hexagonal boron nitride, vacancy–H complex (V_B–H_i), at the measured lattice, charge -1, spin 1/2, about C2v symmetry, nucleus: B with 3 N at 1.41 to 1.48 Å, 1.41 Å from the atom with the most spin, mean of 2 alike / r2SCAN on HSE06 geometries / quadrupole coupling eQVzz/h of ¹¹B 3.48 MHz / net spin on the atom (in its Voronoi cell) 0.011 electrons